Computed values

crystal; space group; case; functional; remark; surface energy σ [J/m²]
Ge3SiTiW; C2, #5; (100) surface plane, 4.2 Å slab; PET-MAD-S 1.6 (machine-learned potential); -; 1.19
O4TaTi; P21/c, #14; (010) surface plane, 9.4 Å slab; GGA-PBEsol; doubtful; 1.04